Simulation summary

Formula, Symmetry, System, Method, E_vac − EF [eV]
Sc₂YS₃, "P3̄m1, #164", "(112̄0) surface, 5.6 Å film", DFT (r2SCAN), 2.63